Calculated properties

Ca3Pd4In4 (Immm)
functional: r2SCAN meta-GGA
remark: metallic, and in good metals electrons carry most of the heat
Pugh ratio (K/G): 3.76
longitudinal elastic wave velocity (v_l): 3.87 km/s
transverse acoustic velocity: 1.72 km/s
Debye sound velocity v_D: 1.94 km/s
θ_D: 205 K
glass limit of κ_lat: 0.51 W/m-K

orthorhombic ZnPd4La (Cmmm, orthorhombic)
functional: r2SCAN meta-GGA
remark: metallic, and in good metals electrons carry most of the heat
Pugh ratio (K/G): 2.93
longitudinal elastic wave velocity (v_l): 4.43 km/s
transverse acoustic velocity: 2.15 km/s
Debye sound velocity v_D: 2.41 km/s
θ_D: 274 K
glass limit of κ_lat: 0.70 W/m-K

tetragonal MgCa3S4 (P4/mmm, tetragonal)
functional: r2SCAN meta-GGA
Pugh ratio (K/G): 1.43
longitudinal elastic wave velocity (v_l): 6.91 km/s
transverse acoustic velocity: 4.15 km/s
Debye sound velocity v_D: 4.60 km/s
θ_D: 489 K
glass limit of κ_lat: 1.1 W/m-K

monoclinic FeMnLaCaO6 (Pc, monoclinic)
functional: r2SCAN+U
Pugh ratio (K/G): 1.95
longitudinal elastic wave velocity (v_l): 7.44 km/s
transverse acoustic velocity: 4.10 km/s
Debye sound velocity v_D: 4.57 km/s
θ_D: 607 K
glass limit of κ_lat: 1.7 W/m-K